DFT results

DFT (r2SCAN) gives Ga9 In2 Sr3 (Immm) an unscreened Drude plasma energy of 4.79 eV, a lowest principal unscreened plasma frequency of 4.29 eV, a lowest plasmon energy ħω_pl of 12.49 eV, a plasmonic quality factor −ε1/ε2 at 633 nm of 0.13, an αs (opaque sample) of 33 % and a visible light transmittance of a 10 nm film of 17 %.

r²SCAN+rVV10 gives indium bismuthide (P63/m) an unscreened Drude plasma energy of 4.34 eV, a lowest principal unscreened plasma frequency of 4.19 eV, a lowest plasmon energy ħω_pl of 12.11 eV, a plasmonic quality factor −ε1/ε2 at 633 nm of 0.65, an αs (opaque sample) of 24 % and a visible light transmittance of a 10 nm film of 13 %.

DFT (r2SCAN) gives Ta4Ir5In (Pmmm) an unscreened Drude plasma energy of 5.51 eV, a lowest principal unscreened plasma frequency of 2.74 eV, a lowest plasmon energy ħω_pl of 14.44 eV, an αs (opaque sample) of 40 %, a visible light transmittance of a 10 nm film of 18 % and a width of the hyperbolic region of 0.00 eV.

DFT (r2SCAN) gives Fe4 Sc1 Y1 (F-43m) an unscreened Drude plasma energy of 3.47 eV, a lowest plasmon energy ħω_pl of 8.60 eV, a plasmonic quality factor −ε1/ε2 at 633 nm of 0.17, an αs (opaque sample) of 42 %, a visible light transmittance of a 10 nm film of 23 % and an absorptive part ε2 of the interband dielectric function averaged from 800 to 2500 nm of 33.

DFT (r2SCAN) gives In2 Pd3 Ti2 (R-3m) an unscreened Drude plasma energy of 2.37 eV, a lowest principal unscreened plasma frequency of 2.00 eV, a lowest plasmon energy ħω_pl of 11.42 eV, an αs (opaque sample) of 45 %, a visible light transmittance of a 10 nm film of 25 % and a width of the hyperbolic region of 0.00 eV.

DFT (r2SCAN) predicts that In1 Sn1 Y2 (P21/m) has an unscreened Drude plasma energy of 3.30 eV, a lowest principal unscreened plasma frequency of 2.12 eV, a lowest plasmon energy ħω_pl of 12.86 eV, an αs (opaque sample) of 54 %, a visible light transmittance of a 10 nm film of 33 % and a width of the hyperbolic region of 0.00 eV.

DFT (r2SCAN) predicts that Ag5 Ca1 Mg7 (Imm2) has an unscreened Drude plasma energy of 5.22 eV, a lowest principal unscreened plasma frequency of 4.83 eV, a lowest plasmon energy ħω_pl of 9.19 eV, a plasmonic quality factor −ε1/ε2 at 633 nm of 2.8, an αs (opaque sample) of 16 % and a visible light transmittance of a 10 nm film of 41 %.

DFT (r2SCAN) gives Au1 Hf2 W1 (P4/mmm) an unscreened Drude plasma energy of 4.92 eV, a lowest principal unscreened plasma frequency of 4.60 eV, a lowest plasmon energy ħω_pl of 14.80 eV, an αs (opaque sample) of 44 %, a visible light transmittance of a 10 nm film of 26 % and a width of the hyperbolic region of 0.00 eV.